Calculated properties

* amorphous InGaZnO4 with a low mass density of 5.24 g cm⁻³, Ga atom (bonded to 5 O; 3.97 Å from the defect) at an O vacancy holding one H (charge +1; as H on metal; the missing O was bonded to 2 In and 1 Ga; nearest metals In at 2.0 Å, Ga at 2.0 Å, In at 2.1 Å, Ga at 3.0 Å and In at 3.5 Å): r2SCAN (remark: not checked against measurements; a learned potential made the glass; without the cell's charged background, about 0.2 eV higher per unit of positive charge; with the core hole its sign may differ) initial-state Ga 1s binding-energy shift (relative to its element's mean in the defect-free film) -0.36 eV, initial-state Ga 1s binding-energy shift (relative to the same atom without the defect) 0.01 eV